Q: What does r2SCAN give for tetragonal Mn5FeO8 (I-4m2)?
A: The E_form is -1.99 eV atom⁻¹.

Q: What does r2SCANh give for orthorhombic CuPSe (Pnma)?
A: The E_form is -0.21 eV atom⁻¹.

Task: estimate the r2SCAN+rVV10 result for CoTaTe2 (P21/c).
Answer: E_form -0.30 eV atom⁻¹

Q: What does r2SCAN give for trigonal Rb2Fe4O7 (P-31m)?
A: The E_form is -1.72 eV atom⁻¹.